Simulation summary

Q: What does DFT (PBEsol) give for Ba$_2$IrCuO$_6$ in #225?
A: The volume is 13 Å³/atom.

Task: estimate the DFT (PBEsol) result for SrPd$_5$ in #216.
Answer: density of states within about 0.2 eV of the Fermi level 0.740 states/eV per atom

Q: What does PBEsol+SOC give for Li$_3$PrBi$_2$ in #164?
A: The density of states within about 0.2 eV of the Fermi level is 1.400 states/eV per atom, the largest spin moment on one atom is 2.012 μB and the largest orbital moment on one atom, in size is 1.835 μB.

Task: estimate the r2SCAN+D3(BJ) result for TaSn$_2$S$_2$Se$_4$ in #8.
Answer: energy of formation -0.6 eV/atom

Task: estimate the PBEsol+SOC result for LiNbO3-type ZnGeO3 in R3c.
Answer: mean electron mass 0.22 m_e

Q: What does r2SCAN+D3(BJ) give for Hf$_3$ZrSe$_3$Te$_5$ in #156 (at a pressure of 1 GPa)?
A: The change in volume is -3.260 %.

Q: What does DFT (r2SCAN) give for YAl3B2N6 in P3m1 (at 10 GPa)?
A: The lattice constant a is 2.988 Å, the lattice constant c is 14.81 Å, the density is 3.996 g/cm³, the mean distance to the nearest neighbour is 1.732 Å and the mean distance from the Y site to its 4 nearest neighbours is 2.115 Å.

Q: What does DFT (r2SCAN) give for Zr$_2$AlC MAX phase in #194?
A: The elastic constant C33 is 240.8 GPa, the elastic constant C44 is 96.56 GPa, the Poisson's ratio (Hill average) is 0.197, the longitudinal speed of sound in a polycrystal is 7.059 km/s, the transverse speed of sound in a polycrystal is 4.334 km/s and the elastic Debye temperature is 549.7 K.

Q: What does PBEsol+D3(BJ) give for CF$_4$ phase II (at a pressure of 1 GPa) (remark: doubtful)?
A: The hole mass (harmonic mean over directions) is 7.569 m_e.

Q: What does DFT (LDA) give for MgCd$_3$SeTe$_3$ in #156?
A: The volume is 31 Å³/atom.

Q: What does DFT (PBEsol) give for AlBN2 in P3m1?
A: The transverse speed of sound in a polycrystal is 6.529 km/s and the elastic Debye temperature is 1071 K.

Task: estimate the DFT (PBEsol) result for Ta$_2$Nb$_2$SiC$_2$ in #160 ((0001) in-plane biaxial strain of -1.2%).
Answer: volume 14 Å³/atom